amorphous InGaO_x (In/Ga = 1/5), O atom (neighbours Ga at 1.85 Å (which has 4 O), Ga at 1.89 Å (3 O), Ga at 1.96 Å (6 O); 3.03 Å from the defect) at an O vacancy (charge +1; the missing O was bonded to 3 Ga; nearest metals Ga at 1.6 Å, Ga at 1.8 Å, Ga at 2.1 Å, Ga at 3.2 Å and Ga at 3.9 Å) | LAK on r2SCAN geometries (remark: a learned potential made the glass; this form is never the stable one in HSE06) | net s spin on the atom (in its PAW sphere): 0.005 electrons | net p spin on the atom (in its PAW sphere): 0.065 electrons
amorphous InGaZnO4 (cooled at 3 K/ps), In atom (neighbours O at 2.09, 2.13, 2.24, 2.26, 2.27 and 2.29 Å; nearest metal Ga at 3.07 Å; 4.62 Å from the defect) at an O vacancy (charge +1; the missing O was bonded to 3 In; nearest metals In at 1.8 Å, In at 2.3 Å, In at 2.4 Å, Ga at 2.9 Å and Ga at 3.5 Å) | HSE06 on r2SCAN geometries (remark: a learned potential made the glass; it may ionize in a larger cell; this form is never the stable one in HSE06) | net s spin on the atom (in its PAW sphere): 0.005 electrons | net p spin on the atom (in its PAW sphere): 0.001 electrons | net d spin on the atom (in its PAW sphere): 0.000 electrons
amorphous In-Ga-Zn oxide (In:Ga:Zn = 1:2:1), In atom (neighbours O at 2.10, 2.17, 2.17, 2.25, 2.28 and 2.38 Å; nearest metal Ga at 3.05 Å; 4.31 Å from the defect) at an O vacancy (charge +1; the missing O was bonded to 1 In and 2 Ga; nearest metals Ga at 1.6 Å, Ga at 2.8 Å, In at 2.8 Å, In at 2.9 Å and Zn at 3.2 Å) | LAK on r2SCAN geometries (remark: a learned potential made the glass; this form is never the stable one in HSE06) | net s spin on the atom (in its PAW sphere): 0.004 electrons | net p spin on the atom (in its PAW sphere): 0.000 electrons | net d spin on the atom (in its PAW sphere): 0.000 electrons
am-Ga$_{2}$O$_{3}$, Ga atom (neighbours O at 1.81, 1.87 and 1.89 Å; H at 1.61 Å; nearest metal Ga at 3.16 Å; 1.61 Å from the defect) at an O vacancy holding one H (charge 0; as H on metal; the missing O was bonded to 3 Ga; nearest metals Ga at 1.8 Å, Ga at 1.9 Å, Ga at 2.1 Å, Ga at 3.1 Å and Ga at 3.3 Å) | HSE06 on r2SCAN geometries (remark: a learned potential made the glass; this form is never the stable one in HSE06) | net s spin on the atom (in its PAW sphere): 0.042 electrons | net p spin on the atom (in its PAW sphere): 0.050 electrons | net d spin on the atom (in its PAW sphere): 0.007 electrons
non-crystalline In–Ga–Zn oxide with [In]:[Ga]:[Zn] = 5:1:3, Zn atom (neighbours O at 1.91, 1.96 and 1.96 Å; nearest metal Ga at 2.84 Å; 1.73 Å from the defect) at an O vacancy (charge +1; the missing O was bonded to 1 In, 1 Ga and 1 Zn; nearest metals Ga at 1.6 Å, Zn at 1.7 Å, In at 2.3 Å, Zn at 3.4 Å and In at 3.5 Å) | LAK on r2SCAN geometries (remark: a learned potential made the glass; it may ionize in a larger cell; this form is never the stable one in HSE06) | net s spin on the atom (in its PAW sphere): 0.027 electrons | net p spin on the atom (in its PAW sphere): 0.042 electrons | net d spin on the atom (in its PAW sphere): 0.015 electrons
non-crystalline In–Ga–Zn oxide with [In]:[Ga]:[Zn] = 2:1:2, In atom (neighbours O at 2.07, 2.09, 2.14, 2.25 and 2.29 Å; nearest metal Ga at 3.02 Å; 5.42 Å from the defect) at an O vacancy (charge +1; the missing O was bonded to 2 In, 1 Ga and 1 Zn; nearest metals Ga at 1.8 Å, Zn at 1.9 Å, In at 2.7 Å, In at 2.7 Å and Zn at 3.3 Å) | LAK on r2SCAN geometries (remark: a learned potential made the glass; this form is never the stable one in HSE06) | net s spin on the atom (in its PAW sphere): 0.001 electrons | net p spin on the atom (in its PAW sphere): 0.000 electrons | net d spin on the atom (in its PAW sphere): 0.000 electrons
non-crystalline In–Ga–Zn oxide with [In]:[Ga]:[Zn] = 1:3:6, Zn atom (neighbours O at 1.91, 1.91 and 2.06 Å; nearest metal Ga at 2.88 Å; 1.98 Å from the defect) at an O vacancy (charge +1; the missing O was bonded to 1 In, 1 Ga and 2 Zn; nearest metals Ga at 1.9 Å, Zn at 2.0 Å, Zn at 2.3 Å, In at 2.8 Å and Ga at 3.5 Å) | LAK on r2SCAN geometries (remark: a learned potential made the glass; this form is never the stable one in HSE06) | net s spin on the atom (in its PAW sphere): 0.033 electrons | net p spin on the atom (in its PAW sphere): 0.040 electrons | net d spin on the atom (in its PAW sphere): 0.010 electrons
non-crystalline In–Ga–Zn oxide with [In]:[Ga]:[Zn] = 1:4:1, In atom (neighbours O at 2.05, 2.08, 2.11, 2.19 and 2.27 Å; nearest metal Ga at 2.92 Å; 3.87 Å from the defect) at an O vacancy (charge +1; the missing O was bonded to 3 Ga; nearest metals Ga at 1.8 Å, Ga at 2.0 Å, Ga at 2.2 Å, Ga at 3.1 Å and Zn at 3.1 Å) | DFT (r2SCAN) (remark: a learned potential made the glass; it may ionize in a larger cell; this form is never the stable one in HSE06) | net s spin on the atom (in its PAW sphere): 0.007 electrons | net p spin on the atom (in its PAW sphere): 0.001 electrons | net d spin on the atom (in its PAW sphere): 0.000 electrons